According to v2-sregTM, Rh4Pt [I4/m, no. 87] has a density of states within about 0.2 eV of the Fermi energy of 1.440 states/eV per atom. According to vdW-DF2, Sr2SiS4 [P21/m] has a cell volume per atom of 26 Å³ per atom. According to LDA, Zn2SnSiO6 [R3, no. 146] (remark: doubtful: it includes the strain energy of another functional's geometry) has a formation energy of -2.2 eV per atom. According to r2SCAN+D3(BJ)-ATM, ZrTi3N4O2 [Amm2, no. 38] (remark: doubtful) has a hole effective mass (harmonic mean over directions) of 0.528 m_e.